Simulation summary

## orthorhombic V₃TaBa₄O₁₂ (112) [Immm, no. 71]
r²SCAN results
surface energy: 0.91 J/m2

## rhombohedral Y₂C₃N₆ (01-12) [R-3c, no. 167]
r²SCAN results
surface energy: 0.54 J/m2

## Sc2In3Ti6S16 [R3m], (11-20) surface
r²SCAN results
surface energy: 0.50 J/m2

## monoclinic MoMg₃N₄ (201) [C2/m, no. 12]
r²SCAN results
remark: may be polar
surface energy: 1.33 J/m2

## triclinic Sn₅OsRu₈ReTa₃Lu₂ (032) [P1, no. 1]
r²SCAN results
surface energy: 2.14 J/m2

## tetragonal BaClF₅ (102) [I4/mcm, no. 140]
r²SCAN results
surface energy: 0.13 J/m2

## wurtzite MnO [P63mc], (0001) surface
r²SCAN results
remark: may be polar
surface energy: 1.32 J/m2

## tetragonal OsMn₂Tc (211) [P4/mmm, no. 123]
r²SCAN results
surface energy: 2.72 J/m2

## rhombohedral SnAlPtIrZr₂Li₂ (01-15) [R3m, no. 160]
r²SCAN results
remark: may be polar
surface energy: 1.67 J/m2

## orthorhombic Tc₄Al₆La₆Sr₉O₃₅ (101) [Immm, no. 71]
r²SCAN results
remark: may be polar
surface energy: 1.80 J/m2

## tetragonal FeErC (001) [P4₂/mmc, no. 131]
r²SCAN results
surface energy: 2.14 J/m2

## monoclinic Ni₂La₅ (11-1) [C2/c, no. 15], spin-restricted
r²SCAN results
surface energy: 0.83 J/m2